Within PET-OMat-S (machine-learned potential), HfTiW2Si4 in Pm is found to have a G_Hill of 92.52 GPa and a Hill Young's modulus E_H of 236.8 GPa. GeO6PbTi2 in I4mm (-2% biaxial strain in the (001) plane) was studied in GGA-PBE (remark: doubtful), where its CBM effective mass equals 1.35 m_0. Al2Ni in P-3m1 (+0.5% biaxial strain in the (0001) plane) was studied in MS2, where its density of states within about 0.2 eV of the Fermi energy equals 0.404 states/eV per atom, its elastic strain energy equals 0.567 meV atom⁻¹ and its mean in-plane stress σ_∥ (positive = tensile) equals 1.223 GPa. SeTe4Zn5 in R3m was studied in Stillinger-Weber (force field), where its elastic stiffness c44 equals 22.63 GPa.